First-principles data

Task: estimate the BEEF-vdW result for IrRuO3 (No. 221) (remark: doubtful).
Answer: lowest zone-center optical phonon frequency (negative if imaginary) -195.1 cm^-1, reflectivity at 589 nm 66.75 %, index of refraction at 589 nm 0.973, extinction coefficient at 589 nm 2.795, index of refraction at 193 nm 1.491 and extinction coefficient at 193 nm 1.623

Q: What does r²SCAN give for TiCoGe (No. 194)?
A: The lowest zone-center optical phonon frequency (negative if imaginary) is 54.52 cm^-1.